DFT results

According to RPBE//rev-vdW-DF2, *CH3CH + *O → *CH2CH + *OH on Rh(100) (remark: not checked against measurements) has a reaction energy E_rxn, non-interacting separate adsorbates of -0.25 eV.
According to RPBE//rev-vdW-DF2, the reaction CH3OH* → CH2OH* + H* on Ir(100) (remark: not checked against measurements) has a reaction energy E_rxn, non-interacting separate adsorbates of -0.27 eV.
At the r²SCAN+rVV10 level, the etch step F2(g) → F (on a further H) + F (on the site's own Si), with the surface's Si-Si (the named bond) and Si-H parted, which frees HF, with the surface's Si-Si formed (the first reaction of F2 near the Si-Si back bond of (*Si)(*SiH)2SiF) on H-covered Si(110) with one adatom bound to each topmost Si (lateral cell size: 1.25 nm²) (remark: not checked against measurements) shows an energy change on forming the product from the separated reactants of -6.09 eV.